{"compound": "amorphous indium gallium zinc oxide with an atomic ratio of In:Ga:Zn = 2:3:1", "system": "Ga atom (bonded to 4 O; 3.39 Å from the defect) at an O vacancy (charge 0; the missing O was bonded to 2 Ga and 1 Zn; nearest metals Ga at 0.9 Å, Ga at 2.0 Å, Zn at 2.2 Å, Zn at 2.9 Å and Ga at 3.2 Å)", "method": "r²SCAN", "remark": "not checked against measurements; a learned potential made the glass; includes a lasting rearrangement of the glass; with the core hole its sign may differ", "initial-state Ga 1s binding-energy shift (relative to its element's mean in the defect-free film) [eV]": 0.14, "initial-state Ga 1s binding-energy shift (relative to the same atom without the defect) [eV]": 0.07}
{"compound": "amorphous indium gallium zinc oxide with an atomic ratio of In:Ga:Zn = 3:1:1", "system": "Ga atom (bonded to 4 O; to 5 O without the defect; 3.86 Å from the defect) at an O vacancy holding two H (charge 0; as two H on metals; the missing O was bonded to 2 In and 1 Ga; nearest metals In at 1.8 Å, Ga at 2.0 Å, In at 2.9 Å, Zn at 3.1 Å and In at 3.3 Å)", "method": "r²SCAN", "remark": "not checked against measurements; a learned potential made the glass; includes a lasting rearrangement of the glass; with the core hole its sign may differ", "initial-state Ga 1s binding-energy shift (relative to its element's mean in the defect-free film) [eV]": 0.61, "initial-state Ga 1s binding-energy shift (relative to the same atom without the defect) [eV]": 0.58}
{"compound": "amorphous gallium-zinc oxide (1:1 Ga:Zn)", "system": "Ga atom (bonded to 4 O; 2.73 Å from the defect) at interstitial H (charge -1; as H on metal; nearest metals Ga at 1.5 Å, Zn at 2.1 Å, Ga at 2.7 Å, Zn at 2.9 Å and Ga at 3.1 Å)", "method": "r²SCAN", "remark": "not checked against measurements; a learned potential made the glass; usually not the lowest form at this charge; without the cell's charged background, about 0.2 eV higher per unit of positive charge; with the core hole its sign may differ", "initial-state Ga 1s binding-energy shift (relative to its element's mean in the defect-free film) [eV]": -0.23, "initial-state Ga 1s binding-energy shift (relative to the same atom without the defect) [eV]": -0.05}
{"compound": "amorphous In-Ga-Zn oxide (In:Ga:Zn = 1:4:1)", "system": "Ga atom (bonded to 4 O; 3.01 Å from the defect) at interstitial H (charge -1; as a hydroxyl; nearest metals Zn at 2.3 Å, Ga at 2.3 Å, In at 2.5 Å, Ga at 2.8 Å and Ga at 3.0 Å)", "method": "r²SCAN", "remark": "not checked against measurements; a learned potential made the glass; metals trap two of the electrons, and in HSE06 such forms are almost never as stable as charge +1; without the cell's charged background, about 0.2 eV higher per unit of positive charge; with the core hole its sign may differ", "initial-state Ga 1s binding-energy shift (relative to its element's mean in the defect-free film) [eV]": -0.38, "initial-state Ga 1s binding-energy shift (relative to the same atom without the defect) [eV]": -0.18}
{"compound": "amorphous In-Ga-Zn oxide (In:Ga:Zn = 3:2:1)", "system": "Ga atom (with a share of the trapped electrons; neighbours O at 1.83, 1.88 and 1.95 Å; nearest metal In at 2.63 Å; 2.48 Å from the defect) at an O vacancy (charge 0; the missing O was bonded to 1 In, 1 Ga and 1 Zn; nearest metals Zn at 2.1 Å, In at 2.3 Å, Ga at 2.5 Å, Ga at 2.6 Å and Zn at 3.2 Å)", "method": "r²SCAN", "remark": "not checked against measurements; a learned potential made the glass; with the core hole its sign may differ", "initial-state Ga 1s binding-energy shift (relative to its element's mean in the defect-free film) [eV]": 0.23, "initial-state Ga 1s binding-energy shift (relative to the same atom without the defect) [eV]": 0.14}
{"compound": "amorphous In-Ga oxide (In:Ga = 2:1)", "system": "Ga atom (bonded to 5 O; 3.38 Å from the defect) at an O vacancy holding one H (charge +1; as H on metal; the missing O was bonded to 2 In and 2 Ga; nearest metals Ga at 1.8 Å, Ga at 2.6 Å, In at 2.7 Å, Ga at 3.5 Å and Ga at 3.5 Å)", "method": "r²SCAN", "remark": "not checked against measurements; a learned potential made the glass; includes a lasting rearrangement of the glass; without the cell's charged background, about 0.2 eV higher per unit of positive charge; with the core hole its sign may differ", "initial-state Ga 1s binding-energy shift (relative to its element's mean in the defect-free film) [eV]": -0.12, "initial-state Ga 1s binding-energy shift (relative to the same atom without the defect) [eV]": -0.04}
{"compound": "amorphous In-Ga-Zn oxide (In:Ga:Zn = 1:3:2)", "system": "Ga atom (bonded to 4 O; 3.30 Å from the defect) at an O vacancy with one H 3.8 Å away (charge -1; as H on metal; the missing O was bonded to 3 Ga; the metals nearest to the vacant site are Ga at 1.4 Å, In at 2.1 Å, Zn at 2.4 Å, Ga at 3.3 Å and Ga at 3.4 Å)", "method": "r²SCAN", "remark": "not checked against measurements; a learned potential made the glass; metals trap two of the electrons, and in HSE06 such forms are almost never as stable as charge +1; without the cell's charged background, about 0.2 eV higher per unit of positive charge; with the core hole its sign may differ", "initial-state Ga 1s binding-energy shift (relative to its element's mean in the defect-free film) [eV]": -0.15, "initial-state Ga 1s binding-energy shift (relative to the same atom without the defect) [eV]": -0.09}
{"compound": "amorphous InGaZnO4 (cooled at 3 K/ps)", "system": "Ga atom (bonded to 4 O; 3.58 Å from the defect) at an O vacancy (charge +2; the missing O was bonded to 1 In, 1 Ga and 1 Zn; nearest metals In at 2.1 Å, Ga at 2.4 Å, Zn at 2.7 Å, Ga at 3.6 Å and Ga at 3.7 Å)", "method": "r²SCAN", "remark": "not checked against measurements; a learned potential made the glass; includes a lasting rearrangement of the glass; without the cell's charged background, about 0.2 eV higher per unit of positive charge; with the core hole its sign may differ", "initial-state Ga 1s binding-energy shift (relative to its element's mean in the defect-free film) [eV]": 0.21, "initial-state Ga 1s binding-energy shift (relative to the same atom without the defect) [eV]": 0.25}
{"compound": "amorphous gallium-zinc oxide (2:1 Ga:Zn)", "system": "Ga atom (bonded to 4 O; 2.27 Å from the defect) at an O vacancy with one H 2.5 Å away (charge -1; as H on metal; the missing O was bonded to 2 Ga and 2 Zn; the metals nearest to the vacant site are Zn at 1.6 Å, Ga at 2.1 Å, Ga at 2.2 Å, Zn at 2.4 Å and Ga at 3.6 Å)", "method": "r²SCAN", "remark": "not checked against measurements; a learned potential made the glass; metals trap two of the electrons; without the cell's charged background, about 0.2 eV higher per unit of positive charge; with the core hole its sign may differ", "initial-state Ga 1s binding-energy shift (relative to its element's mean in the defect-free film) [eV]": -0.22, "initial-state Ga 1s binding-energy shift (relative to the same atom without the defect) [eV]": -0.04}
{"compound": "amorphous indium gallium zinc oxide with an atomic ratio of In:Ga:Zn = 1:3:6", "system": "Ga atom (bonded to 4 O; 3.36 Å from the defect) at an O vacancy holding one H (charge -1; as H on metal; the missing O was bonded to 1 Ga and 3 Zn; nearest metals Zn at 1.7 Å, Ga at 1.8 Å, Zn at 2.1 Å, Zn at 2.1 Å and Ga at 3.4 Å)", "method": "r²SCAN", "remark": "not checked against measurements; a learned potential made the glass; it may ionize in a larger cell; metals trap two of the electrons, and in HSE06 such forms are almost never as stable as charge +1; without the cell's charged background, about 0.2 eV higher per unit of positive charge; with the core hole its sign may differ", "initial-state Ga 1s binding-energy shift (relative to its element's mean in the defect-free film) [eV]": -0.04, "initial-state Ga 1s binding-energy shift (relative to the same atom without the defect) [eV]": 0.04}
{"compound": "amorphous In-Ga oxide (In:Ga = 1:5)", "system": "Ga atom (bonded to 5 O; to 4 O without the defect; 3.36 Å from the defect) at an O vacancy holding one H (charge +1; as H on metal; the missing O was bonded to 3 Ga; nearest metals Ga at 1.8 Å, Ga at 2.0 Å, Ga at 2.1 Å, Ga at 3.1 Å and Ga at 3.6 Å)", "method": "r²SCAN", "remark": "not checked against measurements; a learned potential made the glass; without the cell's charged background, about 0.2 eV higher per unit of positive charge; with the core hole its sign may differ", "initial-state Ga 1s binding-energy shift (relative to its element's mean in the defect-free film) [eV]": 0.10, "initial-state Ga 1s binding-energy shift (relative to the same atom without the defect) [eV]": -0.05}
{"compound": "amorphous gallium-zinc oxide (5:1 Ga:Zn)", "system": "Ga atom (bonded to 4 O; 3.00 Å from the defect) at an O vacancy (charge +2; the missing O was bonded to 3 Ga; nearest metals Ga at 2.3 Å, Ga at 2.3 Å, Ga at 2.9 Å, Ga at 3.0 Å and Zn at 3.3 Å)", "method": "r²SCAN", "remark": "not checked against measurements; a learned potential made the glass; includes a lasting rearrangement of the glass; without the cell's charged background, about 0.2 eV higher per unit of positive charge; with the core hole its sign may differ", "initial-state Ga 1s binding-energy shift (relative to its element's mean in the defect-free film) [eV]": 0.10, "initial-state Ga 1s binding-energy shift (relative to the same atom without the defect) [eV]": -0.15}
{"compound": "amorphous gallium-zinc oxide (1:5 Ga:Zn)", "system": "Ga atom (with a share of the trapped electrons; neighbours O at 1.83, 1.88 and 1.97 Å; nearest metal Ga at 2.42 Å; 1.53 Å from the defect) at an O vacancy (charge 0; the missing O was bonded to 2 Ga and 1 Zn; nearest metals Ga at 1.3 Å, Ga at 1.5 Å, Zn at 2.6 Å, Zn at 3.1 Å and Zn at 3.1 Å)", "method": "r²SCAN", "remark": "not checked against measurements; a learned potential made the glass; with the core hole its sign may differ", "initial-state Ga 1s binding-energy shift (relative to its element's mean in the defect-free film) [eV]": -0.07, "initial-state Ga 1s binding-energy shift (relative to the same atom without the defect) [eV]": 0.15}